Formula	Symmetry	Functional	Bulk modulus [GPa]
Mn5SiB2	No. 140	r²SCAN	164
NaCaVO4	Cmcm	r²SCAN	80
Zr2Ni2Pd2InAl	No. 115	r²SCAN	157
thulium nickel phosphide TmNi4P2	No. 136	r²SCAN	188
ordered In0.5Al0.5P	No. 115	r²SCAN	79
Sr-Mg-Pd compound SrMg8Pd4	No. 139	r²SCAN	66
C16H11ClOSe	No. 2	r²SCAN+rVV10	12
Sc3Co2Ga	P4/mmm	r²SCAN	95
ordered Ba3Sb1.5As0.5	No. 14	r²SCAN+rVV10	25
Ni-Sn compound Ni3Sn	No. 59	r²SCAN	188
samarium gold germanide SmAuGe	No. 186	r²SCAN	95
CrIr5	Cmmm	r²SCAN	327